Computed values

Bi2InSbSTe5 in #6
functional: HSE06+D3(BJ)
calculated Eg: 0.61 eV

ordered Sn0.25Ge0.5625Si0.1875 in #1, neutral silicon monovacancy (next to 3 Ge and 1 Sn), 32-atom supercell, referenced to the pure elements
functional: r2SCAN
remark: doubtful
energy of formation: 1.47 eV

Mg5In2Ga intermetallic in #139, (100) surface, film thickness 8.9 Å
functional: r2SCAN
remark: doubtful
DOS near EF (about ±0.2 eV): 0.360 states/eV per atom

ordered InP0.75Sb0.25 in #1, aluminum incorporated on the indium sublattice (site 1 of 8), 1 in every 16 substituted
functional: HSE06
calculated largest spacing between adjacent energy levels near the Fermi level: 0.406 eV
calculated HOMO-LUMO gap: 0.406 eV

rhenium telluride (ReTe2) in #2, atomically thin sheet, 2 monolayers
functional: r2SCAN+D3(BJ)
EA: 3.84 eV

V5Al intermetallic in #65
functional: MACE-MPA-0 (machine-learned potential)
shear modulus (VRH average): 55.74 GPa
Hill-averaged Young's modulus: 149.5 GPa
ν (Hill average): 0.341
longitudinal wave speed cL in a polycrystal: 6.338 km/s
speed of sound (shear waves, polycrystal): 3.113 km/s
θD from the mean sound velocity: 436.5 K

PdAu8Zn6 intermetallic in #148
functional: SOGGA
remark: doubtful: it includes the strain energy of another functional's geometry
formation energy from the elements: -0.12 eV/atom

indium tin telluride (InSn3Te4) in #123, neutral indium monovacancy, supercell size: 32 atoms
functional: HSE03
DOS near EF (about ±0.4 eV): 0.214 states/eV per atom

Sr5Mg4Zn in P4/mmm, (101) surface, 15.9 Å film
functional: HSE06
E_vac − EF: 2.83 eV

(11-20) Ni3GeSi surface in #187, film thickness 11.4 Å
functional: r2SCAN
mean nearest-neighbor separation: 2.316 Å
film thickness (nucleus to nucleus): 9.806 Å
closest atom–atom distance: 2.165 Å

rubidium strontium chloride (RbSrCl3) in #62, (100) surface, film thickness 7.9 Å
functional: HISS
EA: 1.78 eV

Ti4Nb4Rh intermetallic in #139
functional: HSE06
DOS near EF (about ±0.4 eV): 1.028 states/eV per atom

Y3PtGa3 intermetallic in #2, neutral platinum-on-gallium antisite defect (next to 1 Ga and 3 Pt), 28-atom supercell, referenced to the pure elements
functional: PBEsol
energy of formation: -0.19 eV

ordered Cd0.25Zn0.75S0.25Te0.75 in #25, antimony incorporated on the tellurium sublattice (next to 2 Cd and 2 Zn), 1 in every 12 substituted
functional: r2SCAN+D3(BJ)-ATM
remark: doubtful: the moment doesn't fit the electron count, so bands are partly filled on this k-mesh
cell spin magnetic moment: 0.778 Bohr magnetons
maximum local spin moment: 0.193 Bohr magnetons

CrAlF6 in R-3, (11-20) surface, 5.0 Å film
functional: r2SCAN
ionization energy: 8.44 eV

FeCoNi2 in P-3m1, (11-20) surface, 7.4 Å film
functional: EV93
DOS near EF (about ±0.2 eV): 1.202 states/eV per atom
spin polarization around the Fermi energy: -73.23 %
maximum local spin moment: 3.009 Bohr magnetons

Sb2SSe2 in #166
functional: LDA
formation energy from the elements: -0.34 eV/atom

VW2Si6 in I4/mmm
functional: r2SCAN-L
remark: doubtful: it includes the strain energy of another functional's geometry
formation energy from the elements: -0.23 eV/atom

InPS2Se2 in #5
functional: r2SCAN
hole conductivity effective mass (directional harmonic mean): 0.679 m0

chromium germanide (CrGe) in #191, (10-10) surface, film thickness 5.7 Å
functional: r2SCAN
remark: doubtful
mean nearest-neighbor separation: 2.506 Å
film thickness (nucleus to nucleus): 4.567 Å
closest atom–atom distance: 2.491 Å

Mg2Hf2Pt3 intermetallic in #160, silver incorporated on the magnesium sublattice (13-fold site), 1 in every 8 substituted
functional: r2SCAN+SOC
remark: doubtful
DOS near EF (about ±0.4 eV): 0.347 states/eV per atom

AuAl intermetallic in #162, cadmium incorporated on the aluminum sublattice, 1 in every 18 substituted
functional: HSE03
DOS near EF (about ±0.4 eV): 0.200 states/eV per atom

FrLuSe2 in R-3m, (11-20) surface, 8.2 Å film
functional: HSE06
surface formation energy: 0.38 J m⁻²

(010) double perovskite Sc2MnNiO6 surface, film thickness 8.0 Å
functional: HSE06
remark: not the ground state
magnetic moment: 0.50 Bohr magnetons per atom

ordered Hg0.25Zn0.75Te in #160, antimony incorporated on the tellurium sublattice (site 4 of 4), 1 in every 16 substituted
functional: HSE06
ΔE_sub: 1.78 eV

Sr8Ag intermetallic in #139, (100) surface, film thickness 13.7 Å
functional: HSE06
DOS near EF (about ±0.2 eV): 1.061 states/eV per atom

strontium ruthenium iron oxide (SrRuFeO6) in #149
functional: PBEsol+SOC
maximum local spin moment: 1.929 Bohr magnetons
max. abs. orbital moment on a single atom: 0.046 Bohr magnetons

BaCuZnAl in R3m
functional: r2SCAN+D3(BJ)
DOS near EF (about ±0.4 eV): 0.523 states/eV per atom

MgSiO3 ilmenite, iron incorporated on the silicon sublattice, Fe doping level: 7.14%
functional: r2SCAN
remark: doubtful: the run may have ended in a false, metastable or unconverged electronic or spin state
cell spin magnetic moment: 4 Bohr magnetons
maximum local spin moment: 3.356 Bohr magnetons

geikielite (MgTiO3) in R-3, Na substituting for Mg, 1 in 8
functional: MACE-MPA-0 (machine-learned potential)
ΔE_sub: 3.28 eV

HfTiBi in Pnma, neutral Bi vacancy, 24-atom cell, from the pure elements
functional: PET-OMat-S (machine-learned potential)
energy of formation: 1.76 eV

Nb4Ag3AuIn4 intermetallic in #44
functional: PET-OMat-S (machine-learned potential)
formation energy from the elements: 0.14 eV/atom